With transition-state theory on rev-vdW-DF2//r²SCAN+rVV10 (no better than guessing on published processes), we obtain for the initial uptake of MoO2Cl2 after the inhibitor (dimethylamino)trimethylsilane (100 Pa; a layer with a one-molecule gap in each cell wherever it stays) on bare Mo(110) versus 4H-SiC(0001), with one H on each top Si atom (under 10 Pa of precursor) (remark: this method missed its lab check on sticking probabilities; first steps on ideal surfaces, not a film's selectivity; this approach missed its lab check on selectivity; uptake on Mo(110) may be too high) a log10 of the uptake rate on Mo(110) over that on H-terminated SiC (250 °C) of 13.7.